We ran r²SCAN+rVV10 on the band of the antisymmetric C-H stretch of CH3 bonded to N (2 modes per cell) at the reacting site after the step O-HfCl3* + Me2NNH2 → O-HfCl2(NHNMe2)* + HCl (earlier: HfCl4 binds at O-H and loses Cl as HCl) on α-cristobalite SiO2(101) slab bearing 4.9 single silanols (≡Si-OH) per square nanometer of surface (computational cell 1.6 nm² in area) (remark: not checked against measurements; the product may have lower forms) and found that its infrared intensity (per cell, field normal to the surface) is 2.6 km/mol.